Simulation summary

At the MACE-MPA-0 (machine-learned potential) level, monoclinic Cu2 Pd5 (C2/m) shows a mean atomic volume of 15 Å³ per atom.

According to PET-OMat-S+D3(BJ) (machine-learned potential), monoclinic Cl2 H8 Hg1 N4 (C2/m) has a formation energy of -0.4 eV/atom.

At the MGGAC level, Nb2MoO8 (Cmm2) (+2% biaxial strain in the (001) plane) shows a theoretical minimum vertical band gap of 2.093 eV.

According to HSE06+BSE, monoclinic Nb2 O5 (C2/m) (under +1.5% shear between [001] and [010]) has a binding energy of the lowest zero-momentum exciton of 0.665 eV, an E_X (lowest bright state) of 3.597 eV and a refractive index at 589 nm including excitonic effects of 2.208. When unstrained Nb2 O5 (B, C2/c) is measured, the refractive index is 2.64 (at 632.8 nm).

At the revTPSS level, Hf2MoIn (P4/mmm) shows a N(E) within ~0.2 eV of E_F of 0.552 states/eV per atom and a ⟨v_F⟩ of 4.291 10⁵ m/s.

According to DFT (PBEsol), tetragonal Al5 Nb1 W2 (P4/mmm) has a mean atomic volume of 15 Å³ per atom.

At the HSE12s level, rhombohedral Bi1 Hf2 K1 O6 (R3) shows a mean atomic volume of 14 Å³ per atom.

At the HSE06 hybrid DFT level, monoclinic S1 Se1 Sn3 Te1 (C2) shows a theoretical bandgap energy of 0.0 eV.